First-principles data

Q: What does GGA-PBEsol give for FePtCu in Imm2 (spins parallel)?
A: The density of states within about 0.4 eV of the Fermi level is 0.631 states/eV per atom, the spin polarisation near the Fermi level is -44.95 % and the largest spin moment on one atom is 2.842 μB.

Q: What does r²SCAN give for Zr in No. 225?
A: The transverse speed of sound in a polycrystal is 2.315 km/s and the elastic Debye temperature is 270.4 K.
Experimentally, Zr (P63/mmc) has a transverse speed of sound of 2.22 km/s and a Debye temperature of 290 K (calorimetric, limit T to 0 K).

Q: What does HSE give for Nb2SrO6 in No. 162 ((0001) biaxial strain, ε_∥ = -2.4%, ε_⊥ = 0) (remark: doubtful)?
A: The hole mass (harmonic mean over directions) is 1.242 m_e.

Task: estimate the GGA-PBEsol result for AlCd2LiSe4 in No. 82 (remark: without LO-TO splitting).
Answer: highest zone-center phonon frequency 369 cm-1

Task: estimate the optB88-vdW result for CuMoO4 in Cmcm (+1.6% uniaxial strain along [100]).
Answer: largest spin moment on one atom 0.585 μB

Task: estimate the MACE-MPA-0 (machine-learned potential) result for TaAg5Zn4 in P4/mmm.
Answer: elastic constant C44 43.81 GPa, Poisson's ratio (Hill average) 0.359, longitudinal speed of sound in a polycrystal 3.557 km/s, transverse speed of sound in a polycrystal 1.669 km/s and elastic Debye temperature 220.5 K

Q: What does GGA-PBEsol give for Ga3Ir4FeLa2 in No. 115 (remark: not the ground state)?
A: The formation energy is -0.56 eV/atom.

Task: estimate the r²SCAN result for La4NiPt3Sn2 in Cm (+1% biaxial strain in the (010) plane).
Answer: computed band gap 0.00 eV